a-In-Ga-O (cation ratio In:Ga = 3:1), In atom (bonded to 4 O; to 5 O without the defect; 2.99 Å from the defect) at interstitial H (charge -1; as a hydroxyl; nearest metals In at 2.5 Å, In at 2.6 Å, In at 2.8 Å, In at 3.0 Å and In at 3.3 Å) by r2SCAN meta-GGA (remark: such values missed their lab check, which had only other elements; a learned potential made the glass; it may ionize in a larger cell; metals trap two of the electrons, and in HSE06 such forms are almost never as stable as charge +1) => quadrupole coupling C_Q of ¹¹⁵In -121 MHz, field-gradient asymmetry η 0.67
low-density amorphous structure of InGaZnO4 at 4.75 grams per cubic centimetre, In atom (bonded to 5 O; 3.67 Å from the defect) at an O vacancy with one H 4.1 Å away (charge +1; as H on metal; the missing O was bonded to 2 Ga and 1 Zn; the metals nearest to the vacant site are Zn at 2.0 Å, Ga at 2.5 Å, Ga at 3.3 Å, In at 3.6 Å and In at 3.7 Å) by LAK on r2SCAN geometries (remark: such values missed their lab check, which had only other elements; a learned potential made the glass; includes a lasting rearrangement of the glass) => quadrupole coupling C_Q of ¹¹⁵In 304 MHz
a-In-Ga-O (cation ratio In:Ga = 2:1), In atom (neighbours O at 2.07, 2.11, 2.30, 2.30 and 2.55 Å; H at 1.76 Å; nearest metal In at 3.03 Å; 1.76 Å from the defect) at an O vacancy holding one H (charge -1; as H on metal; the missing O was bonded to 2 In and 1 Ga; nearest metals In at 1.6 Å, Ga at 1.8 Å, In at 2.2 Å, In at 3.5 Å and In at 3.5 Å) by r2SCAN meta-GGA (remark: such values missed their lab check, which had only other elements; a learned potential made the glass; it may ionize in a larger cell; metals trap two of the electrons, and in HSE06 such forms are almost never as stable as charge +1) => quadrupole coupling C_Q of ¹¹⁵In -438 MHz, field-gradient asymmetry η 0.68
amorphous In-Zn oxide (In:Zn = 2:1), In atom (bonded to 4 O; 3.01 Å from the defect) at an O vacancy holding one H (charge +1; as H on metal; the missing O was bonded to 2 In and 2 Zn; nearest metals Zn at 2.2 Å, Zn at 2.3 Å, In at 2.3 Å, In at 2.6 Å and In at 3.0 Å) by LAK on r2SCAN geometries (remark: such values missed their lab check, which had only other elements; a learned potential made the glass) => quadrupole coupling C_Q of ¹¹⁵In -208 MHz
a-In-Zn-O (cation ratio In:Zn = 1:2), In atom (bonded to 6 O; 2.62 Å from the defect) at an O vacancy holding two H (charge +2; as one H on metal and a hydroxyl; the missing O was bonded to 1 In and 3 Zn; nearest metals Zn at 1.7 Å, In at 1.9 Å, Zn at 2.2 Å, Zn at 2.7 Å and In at 3.3 Å) by LAK on r2SCAN geometries (remark: such values missed their lab check, which had only other elements; a learned potential made the glass) => quadrupole coupling C_Q of ¹¹⁵In -114 MHz
a-In-Zn-O (cation ratio In:Zn = 1:1), In atom (bonded to 5 O; 2.65 Å from the defect) at an O vacancy holding two H (charge +2; as one H on metal and a hydroxyl; the missing O was bonded to 3 In; nearest metals In at 1.9 Å, In at 2.3 Å, In at 2.7 Å, Zn at 3.3 Å and Zn at 3.4 Å) by r2SCAN meta-GGA (remark: such values missed their lab check, which had only other elements; a learned potential made the glass; includes a lasting rearrangement of the glass) => quadrupole coupling C_Q of ¹¹⁵In -231 MHz, field-gradient asymmetry η 0.31
a-In–Ga–Zn–O with cation ratio In:Ga:Zn = 10:1:1, In atom (bonded to 5 O at 2.08 to 2.15 Å), defect-free, melt-quenched sample 5 by HSE06 on r2SCAN geometries (remark: such values missed their lab check, which had only other elements; a learned potential made the glass) => quadrupole coupling C_Q of ¹¹⁵In 166 MHz
a-In-Zn-O (cation ratio In:Zn = 1:3), In atom (bonded to 6 O; 3.69 Å from the defect) at interstitial H (charge -1; as a hydroxyl; nearest metals Zn at 2.3 Å, Zn at 2.4 Å, Zn at 2.4 Å, In at 2.7 Å and Zn at 2.8 Å) by LAK on r2SCAN geometries (remark: such values missed their lab check, which had only other elements; a learned potential made the glass; it may ionize in a larger cell; metals trap two of the electrons, and in HSE06 such forms are almost never as stable as charge +1; includes a lasting rearrangement of the glass) => quadrupole coupling C_Q of ¹¹⁵In 305 MHz
a-In–Ga–Zn–O with cation ratio In:Ga:Zn = 1:3:2, In atom (bonded to 5 O; 3.98 Å from the defect) at an O vacancy (charge +2; the missing O was bonded to 2 In and 1 Ga; nearest metals In at 2.2 Å, Ga at 2.8 Å, In at 3.0 Å, Zn at 3.2 Å and Ga at 3.3 Å) by LAK on r2SCAN geometries (remark: such values missed their lab check, which had only other elements; a learned potential made the glass) => quadrupole coupling C_Q of ¹¹⁵In 253 MHz
a-In-Ga-O (cation ratio In:Ga = 1:1), In atom (bonded to 5 O; 3.51 Å from the defect) at an O vacancy holding one H (charge -1; as H on metal; the missing O was bonded to 2 In and 2 Ga; nearest metals Ga at 1.9 Å, In at 2.1 Å, In at 2.2 Å, Ga at 2.3 Å and Ga at 3.6 Å) by HSE06 on r2SCAN geometries (remark: such values missed their lab check, which had only other elements; a learned potential made the glass; metals trap two of the electrons, and in HSE06 such forms are almost never as stable as charge +1) => quadrupole coupling C_Q of ¹¹⁵In 321 MHz
amorphous In-Ga-Zn oxide (In:Ga:Zn = 3:2:1), In atom (bonded to 5 O; to 6 O without the defect; 3.41 Å from the defect) at interstitial H (charge -1; as a hydroxyl; nearest metals Ga at 2.4 Å, In at 2.7 Å, Ga at 2.8 Å, Ga at 3.0 Å and Ga at 3.0 Å) by LAK on r2SCAN geometries (remark: such values missed their lab check, which had only other elements; a learned potential made the glass; metals trap two of the electrons, and in HSE06 such forms are almost never as stable as charge +1; the sign means little, as η is near 1) => quadrupole coupling C_Q of ¹¹⁵In -233 MHz
a-In-Zn-O (cation ratio In:Zn = 5:1), In atom (bonded to 6 O at 2.08 to 2.55 Å), defect-free, melt-quenched sample 4 by r2SCAN meta-GGA (remark: such values missed their lab check, which had only other elements; a learned potential made the glass) => quadrupole coupling C_Q of ¹¹⁵In -202 MHz, field-gradient asymmetry η 0.65
a-In–Ga–Zn–O with cation ratio In:Ga:Zn = 1:1:4, In atom (bonded to 5 O; 3.47 Å from the defect) at interstitial H (charge +1; as a hydroxyl; nearest metals Zn at 2.3 Å, Ga at 2.6 Å, Ga at 2.7 Å, In at 2.9 Å and Zn at 2.9 Å) by LAK on r2SCAN geometries (remark: such values missed their lab check, which had only other elements; a learned potential made the glass; the sign means little, as η is near 1) => quadrupole coupling C_Q of ¹¹⁵In 99 MHz
a-In–Ga–Zn–O with cation ratio In:Ga:Zn = 2:1:3, In atom (with a share of the trapped electrons; neighbours O at 2.09, 2.22, 2.26, 2.45 and 2.47 Å; nearest metal Zn at 2.65 Å; 5.4 Å from the defect) at an O vacancy holding one H (charge -1; as H on metal; the missing O was bonded to 1 Ga and 3 Zn; nearest metals Ga at 1.8 Å, Zn at 1.9 Å, Zn at 2.5 Å, Zn at 2.9 Å and Zn at 3.3 Å) by HSE06 on r2SCAN geometries (remark: such values missed their lab check, which had only other elements; a learned potential made the glass; it may ionize in a larger cell; metals trap two of the electrons, and in HSE06 such forms are almost never as stable as charge +1) => quadrupole coupling C_Q of ¹¹⁵In -410 MHz, field-gradient asymmetry η 0.85
glassy In2O3, In atom (bonded to 5 O; 3.61 Å from the defect) at an O vacancy (charge 0; the missing O was bonded to 4 In; nearest metals In at 1.9 Å, In at 2.0 Å, In at 2.4 Å, In at 2.5 Å and In at 3.6 Å) by r2SCAN meta-GGA (remark: such values missed their lab check, which had only other elements; a learned potential made the glass; it may ionize in a larger cell) => quadrupole coupling C_Q of ¹¹⁵In 205 MHz, field-gradient asymmetry η 0.48
a-In-Ga-O (cation ratio In:Ga = 1:2), In atom (bonded to 5 O at 2.04 to 2.34 Å), defect-free, melt-quenched sample 7 by HSE06 on r2SCAN geometries (remark: such values missed their lab check, which had only other elements; a learned potential made the glass) => quadrupole coupling C_Q of ¹¹⁵In -304 MHz
a-In–Ga–Zn–O with cation ratio In:Ga:Zn = 3:1:1, In atom (bonded to 6 O; 3.74 Å from the defect) at an O vacancy (charge +2; the missing O was bonded to 2 In and 1 Ga; nearest metals Ga at 2.1 Å, In at 2.2 Å, In at 2.3 Å, In at 3.1 Å and Zn at 3.4 Å) by r2SCAN meta-GGA (remark: such values missed their lab check, which had only other elements; a learned potential made the glass) => quadrupole coupling C_Q of ¹¹⁵In 169 MHz, field-gradient asymmetry η 0.83
a-In-Ga-O (cation ratio In:Ga = 1:5), In atom (bonded to 6 O; 3.63 Å from the defect) at an O vacancy holding one H (charge +1; as H on metal; the missing O was bonded to 1 In and 2 Ga; nearest metals Ga at 1.7 Å, Ga at 1.8 Å, In at 2.6 Å, Ga at 3.3 Å and In at 3.7 Å) by HSE06 on r2SCAN geometries (remark: such values missed their lab check, which had only other elements; a learned potential made the glass; the sign means little, as η is near 1) => quadrupole coupling C_Q of ¹¹⁵In -193 MHz
a-In–Ga–Zn–O with cation ratio In:Ga:Zn = 2:3:1, In atom (bonded to 5 O; 3.94 Å from the defect) at an O vacancy (charge +2; the missing O was bonded to 2 In, 1 Ga and 1 Zn; nearest metals In at 2.3 Å, Zn at 2.3 Å, In at 2.9 Å, Ga at 2.9 Å and Ga at 3.4 Å) by r2SCAN meta-GGA (remark: such values missed their lab check, which had only other elements; a learned potential made the glass) => quadrupole coupling C_Q of ¹¹⁵In -220 MHz, field-gradient asymmetry η 0.64
a-In–Ga–Zn–O with cation ratio In:Ga:Zn = 5:1:6, In atom (bonded to 5 O; 2.31 Å from the defect) at an O vacancy (charge +2; the missing O was bonded to 1 In and 3 Zn; nearest metals Zn at 2.2 Å, In at 2.3 Å, Zn at 2.3 Å, Zn at 2.9 Å and Zn at 3.7 Å) by r2SCAN meta-GGA (remark: such values missed their lab check, which had only other elements; a learned potential made the glass; includes a lasting rearrangement of the glass) => quadrupole coupling C_Q of ¹¹⁵In -395 MHz, field-gradient asymmetry η 0.51